First-principles data

C7H13N3O5 [P21] | r2SCAN+rVV10 | 2p-projected electron count per N site in the occupied bands: 3.0 | band center ε_2p − E_VBM of occupied N states: -4.56 eV
C8H14Cl4CuN4S2 [P-1] | r2SCAN+rVV10 | 3d-projected electron count per Cu site in the occupied bands: 9.3 | band center ε_3d − E_VBM of occupied Cu states: -2.33 eV | 2p-projected electron count per C site in the occupied bands: 2.7 | band center ε_2p − E_VBM of occupied C states: -5.37 eV | 2p-projected electron count per N site in the occupied bands: 3.8 | band center ε_2p − E_VBM of occupied N states: -6.58 eV